DFT results

When Rb2SiS3 (space group C2/m) is calculated with HSE06 with spin-orbit coupling, the excess of the least direct gap over the band gap by HSE06 with spin-orbit coupling is 0.08 eV and the narrowing of HSE06's band gap by spin-orbit coupling is 0.00 eV.
We ran HSE06 with spin-orbit coupling on CaPbSe2 (space group R-3m) and found that its excess of the least direct gap over the band gap by HSE06 with spin-orbit coupling is 0.00 eV and its narrowing of HSE06's band gap by spin-orbit coupling is 0.48 eV.
When Cs3InAs2 (space group Ibam) is calculated with HSE06 with spin-orbit coupling, the excess of the least direct gap over the band gap by HSE06 with spin-orbit coupling is 0.03 eV and the narrowing of HSE06's band gap by spin-orbit coupling is 0.02 eV.
When TlInS2-III (space group P63/mmc) is calculated with HSE06 with spin-orbit coupling, the excess of the least direct gap over the band gap by HSE06 with spin-orbit coupling is 1.20 eV and the narrowing of HSE06's band gap by spin-orbit coupling is 0.14 eV.
When AgBiI4 (space group Imma) is calculated with HSE06 with spin-orbit coupling, the excess of the least direct gap over the band gap by HSE06 with spin-orbit coupling is 0.00 eV and the narrowing of HSE06's band gap by spin-orbit coupling is 0.67 eV.
We ran HSE06 with spin-orbit coupling on monoclinic Cu2SiS3 (space group Cc) and found that its excess of the least direct gap over the band gap by HSE06 with spin-orbit coupling is 0.00 eV and its narrowing of HSE06's band gap by spin-orbit coupling is 0.01 eV.
When AgZn2BO4 (space group Pmn21) is calculated with HSE06 with spin-orbit coupling, the excess of the least direct gap over the band gap by HSE06 with spin-orbit coupling is 0.68 eV and the narrowing of HSE06's band gap by spin-orbit coupling is 0.02 eV.
We ran HSE06 with spin-orbit coupling on PbTeSe3 (space group Pnma) and found that its excess of the least direct gap over the band gap by HSE06 with spin-orbit coupling is 0.09 eV and its narrowing of HSE06's band gap by spin-orbit coupling is 0.18 eV.
When Bi12GeO20 (space group I23) is calculated with HSE06 with spin-orbit coupling, the excess of the least direct gap over the band gap by HSE06 with spin-orbit coupling is 0.26 eV and the narrowing of HSE06's band gap by spin-orbit coupling is 0.35 eV.
We ran HSE06 with spin-orbit coupling on rhombohedral Bi2Se3 (space group R-3m) and found that its excess of the least direct gap over the band gap by HSE06 with spin-orbit coupling is 0.00 eV and its narrowing of HSE06's band gap by spin-orbit coupling is 0.73 eV.
We ran HSE06 with spin-orbit coupling on Cu2ZnSiSe2S2 (space group Pmn21) and found that its excess of the least direct gap over the band gap by HSE06 with spin-orbit coupling is 0.00 eV and its narrowing of HSE06's band gap by spin-orbit coupling is 0.01 eV.